[HISS] interstitial-type H defect near the boundary of non-crystalline Al2O3 on non-crystalline InGa3Zn2O8, z = 6.4 Å into a-InGa3Zn2O8 (z = 0 at interface 1), nearest bonded atoms 1 O at q = +1 and 2 Zn at q = -1 (remark: one site in one model; shallow levels aren't counted): stable charge across the gap of amorphous InGa3Zn2O8 = 1 e
[HSE06] an O vacancy with added H near the interface of amorphous HfO2 on amorphous InGa3Zn2O8, 0.7 Å into the amorphous InGa3Zn2O8 from interface 1 (remark: one site in one model; shallow levels aren't counted; the passivant doesn't stay bonded at the defect; its depth differs with its charge): stable charge across the gap of amorphous InGa3Zn2O8 = 3 e